DFT results

| Formula | Space group | Method | Remark | Calculated band gap [eV] |
|---|---|---|---|---|
| Cs4Ce3NdS8 | R-3m | HSE | 4f levels left out | 2.79 |
| Al2B28Zr | P1, No. 1 | HSE | - | 0.55 |